Calculated properties

r2SCAN+U run on o-HoMnO₃, at a temperature of 300 K finished: median phonon mean free path for heat conduction = 31 nm, median heat-carrier speed = 2.8 km/s, median lifetime of heat-carrying phonons = 11 ps
DFT (r2SCAN) run on titanite-type CaSi₂O₅, at a temperature of 600 K finished: median phonon mean free path for heat conduction = 11 nm, median heat-carrier speed = 4.7 km/s, median lifetime of heat-carrying phonons = 2.1 ps
DFT (r2SCAN) run on Zn₃Al₂Se₆ (R3, no. 146), at a temperature of 300 K finished: median phonon mean free path for heat conduction = 140 nm, median heat-carrier speed = 2.2 km/s, median lifetime of heat-carrying phonons = 58 ps
DFT (r2SCAN) run on tetragonal inverse spinel Zn₂GeO₄, at a temperature of 600 K finished: median phonon mean free path for heat conduction = 64 nm, median heat-carrier speed = 3.6 km/s, median lifetime of heat-carrying phonons = 13 ps
DFT (r2SCAN) run on CoGe₂ (Cmce, no. 64), at a temperature of 300 K finished: median phonon mean free path for heat conduction = 26 nm, median heat-carrier speed = 2.9 km/s, median lifetime of heat-carrying phonons = 7.3 ps
DFT (r2SCAN) run on Ca2PdO4 (Pbam), at 300 K finished: median phonon mean free path for heat conduction = 38 nm, median heat-carrier speed = 3.6 km/s, median lifetime of heat-carrying phonons = 9.6 ps
DFT (r2SCAN) run on CsIO3 (R3m), at 300 K finished: median phonon mean free path for heat conduction = 8.7 nm, median heat-carrier speed = 1.6 km/s, median lifetime of heat-carrying phonons = 4.3 ps
DFT (r2SCAN) run on IrTaO₄ (I4₁md, no. 109), at a temperature of 300 K finished: median phonon mean free path for heat conduction = 82 nm, median heat-carrier speed = 2.8 km/s, median lifetime of heat-carrying phonons = 21 ps